DFT results

Ti6N (space group P-31m)
functional: DFT-LDA
lowest zone-center optical phonon frequency (negative if imaginary): 147.5 1/cm

Hf₂NSc (space group Cmmm), at the lattice parameters of ScTi₂N
functional: DFT (PBEsol)
electrical resistivity at 300 K: 17 μΩ·cm

ordered Mg₀.₂Zn₀.₈S₀.₈Te₀.₂ (space group R3m)
functional: MACE-MPA-0 (machine-learned potential)
lowest zone-center optical phonon frequency (negative if imaginary): 31.96 1/cm

La₂PdSi₃ (space group Pmm2)
functional: DFT-LDA
remark: doubtful: it includes the strain energy of another functional's geometry
formation energy: -0.9 eV/atom